Calculated properties

r²SCAN+rVV10//rev-vdW-DF2 predicts that the reaction 3 Ir(Me-amd)(CO)2(g) + 5 SiH3N(CH3)2(g) → Ir3Si5(s) + 3 CH3CHNCH3(g) + 5 CH3NCH2(g) + 3 HCN(g) + 6 CO(g) + 23/2 H2(g) (Me-amd: N,N'-dimethylacetamidinate) (remark: this method missed its lab check, putting depositions too far uphill) has a ΔEel for the reaction of 11.91 eV, a reaction Gibbs energy at 200 °C with all gaseous species at partial pressures of 1 bar of -2.99 eV, a reaction Gibbs energy at 300 °C with all gaseous species at partial pressures of 1 bar of -5.62 eV and a reaction Gibbs energy at 400 °C with all gaseous species at partial pressures of 1 bar of -8.26 eV.
ωB97X-D3(BJ) gives gaseous BiPh2 (name: diphenylbismuth) a Bi–C distance (center to ligand) of 2.213 angstrom and a θ_C-Bi-C of 95 degrees.
ωB97M-V//ωB97X-D3(BJ) predicts that gaseous Ti(SMe)4 (name: tetrakis(methanethiolato)titanium) has a S 3p character of the orbital vacated on vertical ionization of 86 %, a Ti 3d character of the orbital vacated on vertical ionization of 6 %, a H 1s character of the orbital vacated on vertical ionization of 5 % and a hole-orbital RMS radius (vertical ionisation) of 2.1 angstrom.
r²SCAN+rVV10 predicts that the reaction Be (adatom) + Ga (top layer) → Be (top layer) + Ga (adatom) (incorporation of an adatom) on bare GaN(10-10) (surface cell area 1.32 nm²) has a Bader charge of the Be atom (as an adatom) of 1.33 e and a Bader charge of the Be atom (in the top layer) of 1.73 e.
scalar-relativistic r²SCAN predicts that the Cu + Rh system (two neutral atoms in free space) (most stable electronic state found) has a HOMO level at 2.2 Å separation of -4.65 eV.
ωB97M(2)//PBE0-D3(BJ) gives the gas-phase reaction MoOCl2 → MoCl2 + O (remark: not checked against measurements) an enthalpy of reaction at 298 K of 673.6 kJ/mol.
HSE gives a Zn antisite on the In site in monoclinic InGaZnO4 (No. 10) (cation-ordered model, 6-fold O-coordinated In site, mean neighbour distance 2.19 Å, spin moment 2 μB at charge +1 and 1 μB at charge 0) (remark: such energies were too low in their lab check) a vertical luminescence energy for conduction-band electron capture, initial defect charge +1 of 2.23 eV and a vertical photoionisation energy for hole release from charge state +1 of 0.79 eV.
r²SCAN on r²SCAN+rVV10 geometries predicts that an O atom (bonded to H and C) of intact adsorbed hexafluoroacetylacetone (enol) on Si0.5Ge0.5(100)-p(2×2) (clean, asymmetric-dimer model) (surface coverage 0.82 nm⁻²) (remark: one random arrangement of the alloy) has an atoms-in-molecules (AIM) charge on O in the ground state of -1.18 e, a Bader charge of O with the core hole (hole charge included) of -0.74 e and a number of electrons gained by the adsorbate on core-hole formation from Bader analysis, which overestimates the charge transfer of 0.27.
RPBE//rev-vdW-DF2 predicts that BF3* dissociation to BF2* + F* at the (111) surface of iridium (remark: not checked against measurements) has a reaction energy for separately adsorbed reactants and products of 1.04 eV.
r²SCAN + SOC predicts that orthorhombic CaAuAl (No. 62) (crystal structure from r2SCAN, cell edges b, a, c in order of increasing length) has a G/A (ballistic) across (111) of 0.373 ×10¹⁵ S/m².
LAK gives MoSi2-type Ti2Zn (I4/mmm) (r2SCAN structure) an average Fermi velocity of 3.57 ×10⁵ m/s.
DD-RSH-CAM gives a substitutional Y impurity in Si-I (remark: not converged with the cell's size; a charge may not be stable; this method missed its lab check on levels) a zero-phonon line (ZPL) for electron capture at q = 0 of 0.56 eV, a relaxation energy for electron capture in charge state 0 of 0.24 eV, an average phonon energy for electron capture in charge state 0 of 24 meV, a lower limit on the Huang–Rhys factor for electron capture by a center of charge 0 of 10.0, a classical electron capture barrier for charge state 0 of 0.11 eV and a PL band maximum ħω_max for radiative capture of a CBM electron in charge state 0 of 0.32 eV.
harmonic transition-state theory on r²SCAN+rVV10//rev-vdW-DF2 gives the reaction Ti(CH3)* + H* → Ti* + CH4* on Al-terminated Al3Ti(110) (remark: the same calculation in rev-vdW-DF2 missed its lab check on barriers; the saddle is only one stage's, and another may be higher; DFT didn't follow the whole path) a 200 °C forward rate constant per site at unit coverages, log10(k/s⁻¹) of 7.1, a 300 °C forward rate constant per site at unit coverages, log10(k/s⁻¹) of 8.3, a 400 °C forward rate constant per site at unit coverages, log10(k/s⁻¹) of 9.1 and a common logarithm of the rate constant of the back reaction in s⁻¹ per site, at 300 °C and unit coverages of 7.8.
r²SCAN with HSE06 band edges gives the W interstitial in orthorhombic Ta3N5 (No. 63) (remark: a lower state may be missing; an unsure finite-size correction) a zero-phonon transition energy for hole capture by the q = +4 defect of 1.15 eV, a lattice reorganization energy λ (h⁺ capture, initial q = +4) of 0.39 eV, a mean energy of the phonons coupled to hole capture by a centre of charge +4 of 63 meV, a S (Huang–Rhys, lower bound) for h⁺ capture at q = +4 of 6.2, a classical barrier ΔEb for non-radiative hole capture in the +4 charge state of 0.37 eV and a luminescence band width at room temperature for capture of a hole by the defect with charge +4 of 0.40 eV.
RPBE on rescaled r²SCAN geometries predicts that an unsupported 2.9-nm-thick nanosheet with (100) faces, made of tetragonal CuAl2 (No. 140) (atomic layers: 29, termination: Al on both faces, as-cut spacing to next Al layer: 1.09 Å) has a Fermi-level DOS per atom of 0.360 states/(eV atom).
optB88-vdW//rev-vdW-DF2 predicts that the reaction CHCHCHCCHCH* → CHCHCHC* + C2H2* on Ru(10-11) (remark: not checked against measurements) has a reaction energy for separately adsorbed reactants and products of -0.50 eV.
r²SCAN+rVV10 predicts that one platinum atom on free-standing monolayer 1H-WSe2 with a vacancy of one tungsten and three of its selenium neighbours (cut from the upper face) (as adsorbed, incident from above, supercell with 77 atoms in the sheet) has an E_HOMO vs. vacuum level on the side with the atom of -5.21 eV and a LUMO level, with the atom-side vacuum level as zero of -4.81 eV.
r²SCAN on HSE06 geometries gives B on Si's site next to N on O's site in alpha-quartz SiO2 (P3221) (charge 0, spin 1, about C1 symmetry) (remark: such values missed their lab check; the ground state is unsure; HSE06, which gave the structure, may spread the hole too far; not corrected for spin contamination) a spin-spin dipolar zero-field splitting parameter D of 48650 MHz and a magnitude of the zero-field splitting parameter E (spin-spin contribution only) of 172 MHz.
PBEsol on HSE06 geometries predicts that a Ti atom occupying a Hf lattice site in baddeleyite-type HfO2 (charge +1, spin 1/2, about C1 symmetry, nucleus: O with 1 Ti at 1.88 Å and 2 Hf at 2.16 to 2.21 Å, 2.6 Å from the atom with the most spin) has a ¹⁷O isotropic hyperfine coupling constant of -7.49 MHz, an A_dip(¹⁷O) (A∥ = A_iso + 2A_dip) of -16.1 MHz, an oxygen-17 quadrupole coupling constant (QCC) of -1.65 MHz and a site spin magnetisation (Voronoi-cell integration) of 0.105 electrons.
r²SCAN+rVV10 gives the reaction MoOCl4 → MoOCl3* + Cl* at a full inhibitor layer of 3-hexyne (bound by hexyne → C6H9* + ½ H2; 3.4 per nm²) on clean tungsten (110) surface (1.48 nm² surface unit cell) (remark: its electronic state is in doubt) a transition-state Bader charge of the reacting W atom of 0.33 e, a transition-state Bader charge of the reacting Mo atom of 2.17 e and a transition-state Bader charge of the reacting Cl atom of -0.66 e.
r²SCAN+rVV10//rev-vdW-DF2 predicts that Al(iPr-amd) adsorbed on Co(0001) (iPr-amd: N,N'-diisopropylacetamidinate) (remark: the same calculation in rev-vdW-DF2 missed its lab check) has a formation energy referenced to solid Al and gas-phase CH4, NH3 and H2 of 4.85 eV.
TASK on r²SCAN+rVV10 geometries gives 2H-MoTe2 (P63/mmc) with 12.5% of the Mo atoms replaced by Ta (1.6×10²¹ cm⁻³) (layered crystal in bulk form, neutral dopant superlattice, r2SCAN+rVV10 cell parameters of the undoped host, SOC excluded) (remark: the same calculation in HSE06 missed its lab check; the sampled k-points may miss some valleys) an optical gap widening in a charged cell of the undoped host with as many holes and a uniform negative background of 0.212 eV, an optical effective mass of the undoped host with the same number of holes in a jellium background of 1.29 m0 and a bare plasma frequency ωp of the pristine host at equal hole density in a uniform neutralising background of 1.32 eV.
r²SCAN-D4//ωB97X-D3(BJ) gives the gas-phase dissociative electron attachment e⁻ + AlCpH → AlH⁻ + Cp (remark: not checked against measurements) a thermochemical reaction threshold ΔE(0 K) of 1.96 eV.
r²SCAN predicts that a freestanding NW (wire axis ∥ [110], D = 1.33 nm) of cubic Au (No. 225) (23-atom repeat unit) has an average bond length change upon relaxation from the ideal cut of -0.6 % and a maximum internuclear distance across the wire of 12.0 angstrom.